First-principles data

We ran optB88-vdW//r2SCAN+rVV10 on the reaction O-H* + MoOF4 → O-MoF4(OH)* on methyl-functionalized amorphous SiO2 (model of SiOCH) with 2.8 Si-CH3/nm² and 1.4 OH/nm² (1.45 nm² cell) (remark: r2SCAN+rVV10 missed its lab check on barriers; a higher saddle may lie on the way; an unconfirmed saddle; one patch of a glass that a learned potential made; the slab may have a lower form) and found that its activation energy E_a referenced to the adsorbed state is 1.42 eV and its transition-state level, with the zero of energy at the separated reactants is 0.54 eV.